formula & symmetry & case & theory & calculated energy gap [eV] \\
\hline
rhombohedral YAl$_3$O$_6$ & R3, #146 & +0.75% uniaxial strain along [0001] & hybrid DFT (HSE06) & 6.98 \\